| compound | case | functional | remark | binding energy of the Mo 3d5/2 photoemission line (zero at the Fermi level, calibrated using one measured line) [eV] | Mo 3d5/2 binding energy shift relative to the substrate peak [eV] | Mo 3d5/2 BE shift from the substrate line (initial-state part only) [eV] | final-state contribution to the Mo 3d5/2 core-level shift relative to the substrate peak [eV] |
|---|---|---|---|---|---|---|---|
| Mo(110)-(2×1)-O (θ = 1/2, 3-fold hollow sites) | surface Mo atom (bonded to O and 10 Mo, and to O of the adsorbate; 1.1 Å below the adsorbate-free surface's top heavy atom; one of 2 alike) beside intact adsorbed Si(OEt)4, 0.89 nm⁻² coverage | r2SCAN ΔSCF on r2SCAN+rVV10 geometries | its lab check passed, but had no case like this; at best metastable, as a reacted form is lower | 228.11 | 0.21 | 0.36 | -0.15 |